First-principles data

Within PBEsol, the (0001) surface of Au3Ag (P63/mmc) (4.8 Å thick layer) (remark: doubtful) is found to have a density of states within about 0.2 eV of the Fermi level of 0.204 states/eV per atom. Within PBEsol, the (010) surface of CoCu7 (P21/m) (6.2 Å thick layer) is found to have a density of states within about 0.2 eV of the Fermi level of 0.609 states/eV per atom and a spin polarisation near the Fermi level of -41.84 %. Within r2SCAN+D3(BJ), the (101) surface of TiRu3Al2 (P4/mmm) (11.4 Å thick layer) is found to have a density of states within about 0.2 eV of the Fermi level of 0.588 states/eV per atom. A 2D sheet of Ag2BrCl3 (Pm) (3-layer-thick film) was studied in rVV10, where its density of states within about 0.2 eV of the Fermi level equals 0.835 states/eV per atom. HfTiMoNi (P4mm) was studied in optPBE-vdW, where its density of states within about 0.2 eV of the Fermi level equals 0.871 states/eV per atom and its mean Fermi velocity equals 3.214 10⁵ m/s. A (001) thin film of Sc2N (approx. thickness 7 Å, Ti instead of the outermost Sc) was studied in r²SCAN, where its density of states within about 0.2 eV of the Fermi level equals 0.514 states/eV per atom, its spin polarisation near the Fermi level equals 13.35 % and its largest spin moment on one atom equals 1.212 μB. Within LDA, the (100) surface of YTiIr2Al (I-4m2) (8.0 Å thick layer) is found to have a density of states within about 0.2 eV of the Fermi level of 0.836 states/eV per atom. Within r2SCAN+D3(BJ)-ATM, the (11-20) surface of ScZrSnC (P-6m2) (8.3 Å thick layer) is found to have a density of states within about 0.2 eV of the Fermi level of 0.568 states/eV per atom. The (100) surface of BaMnIrAs2 (I-4m2) (7.9 Å film) was studied in PBEsol (remark: not the ground state), where its density of states within about 0.2 eV of the Fermi level equals 0.424 states/eV per atom and its largest spin moment on one atom equals 3.267 μB. The (010) surface of Ca2AlSi (Amm2) (19.9 Å thick layer) was studied in r2SCAN+D3(BJ)-ATM, where its density of states within about 0.2 eV of the Fermi level equals 0.367 states/eV per atom. Within r²SCAN, the (100) surface of Nb8Co (I4/mmm) (14.4 Å thick layer) is found to have a density of states within about 0.2 eV of the Fermi level of 0.977 states/eV per atom, a spin polarisation near the Fermi level of 6.96 % and a largest spin moment on one atom of 1.644 μB. The (100) surface of LaZrNbN3 (P21/m) (11.2 Å thick layer) was studied in WC, where its density of states within about 0.2 eV of the Fermi level equals 0.397 states/eV per atom. CuSbS2 (C2/c) was studied in PBEsol, where its density of states within about 0.2 eV of the Fermi level equals 0.214 states/eV per atom. A (110) thin film of CaLa4Au5 (film thickness ~10 Å, {110}-oriented with respect to the parent cubic axes, Y in place of the outermost Ca) was studied in vdW-DF3-opt2, where its density of states within about 0.2 eV of the Fermi level equals 0.891 states/eV per atom. Within r2SCAN+D3(BJ)-ATM, the (010) surface of CaMg5Ag2 (Immm) (13.0 Å film) is found to have a density of states within about 0.2 eV of the Fermi level of 0.506 states/eV per atom. The (100) surface of MnCo4Ni8 (C2/m) (7.8 Å thick layer) was studied in HSE06, where its density of states within about 0.2 eV of the Fermi level equals 0.198 states/eV per atom, its spin polarisation near the Fermi level equals 8.32 % and its largest spin moment on one atom equals 3.904 μB.